DFT results

With r²SCAN, we obtain for WSe3 (Pm-3m, No. 221) an incompressibility of 82 GPa. Calculations on CdCs4AsP (R3m, No. 160) with PBEsol yield an incompressibility of 13 GPa. Calculations on CoAu2Ag (Pmm2) with MACE-MPA-0 (machine-learned potential) yield an incompressibility of 125 GPa. Calculations on YScAlN3 (P3m1) with PBE yield an incompressibility of 190 GPa. With PET-MAD-S 1.6 (machine-learned potential), we obtain for AlSc2N3 (P4/mmm, No. 123) an incompressibility of 207 GPa. Calculations on ordered Ta0.5Nb0.5Bi (Imm2, No. 44) with PBEsol yield an incompressibility of 125 GPa. Calculations on Cd2OFCl (Cmme, No. 67) with SevenNet-l3i5 (machine-learned potential) yield an incompressibility of 38 GPa. Calculations on zincblende CdSe (F-43m, No. 216) with PBEsol yield an incompressibility of 52 GPa. When CdSe (P63mc) is measured, the bulk modulus is 55 GPa.